Computed values

crystal  symmetry  functional  average volume per atom [A^3/atom]
SnCdTe2  P3m1  r²SCAN+rVV10  36.8